DFT results

When ordered K0.5Na0.5TlSi [P4mm] is calculated with hybrid DFT (HSE06) (remark: doubtful), the density of states within about 0.2 eV of the Fermi level is 0.138 states/eV per atom.
We ran hybrid DFT (HSE06) on CoPd2Si6 [P-3m1] and found that its density of states within about 0.2 eV of the Fermi level is 0.144 states/eV per atom.
We ran DFT (LDA) on TiInSeS [R3m] and found that its density of states within about 0.2 eV of the Fermi level is 0.534 states/eV per atom and its mean Fermi velocity is 3.963 10⁵ m/s.
When NbAu2 [I4/mmm] is calculated with MS2, the density of states within about 0.2 eV of the Fermi level is 0.667 states/eV per atom and the mean Fermi velocity is 3.704 10⁵ m/s.